Sb for Ge in plane 4 (site 3, with 1 Ge and 3 Si as neighbours) at a contact of amorphous Ti0.50(Si,Ge)0.50 on Si0.5Ge0.5, sample 6 by DFT-r2SCAN -> excess volume introduced by the dopant 7.87 Å^3, remaining energy difference once the dopant is removed 0.0028 eV, size of the volume change retained after the dopant is taken out 0.31 Å^3
P-on-Ge substitution with 5 Ti and 2 Ge neighbours in the film of the a-Ti0.50Ge0.50-on-Ge contact (site 3, sample 1) by DFT-r2SCAN -> excess volume introduced by the dopant -2.49 Å^3, remaining energy difference once the dopant is removed 0.00 eV, size of the volume change retained after the dopant is taken out 0.023 Å^3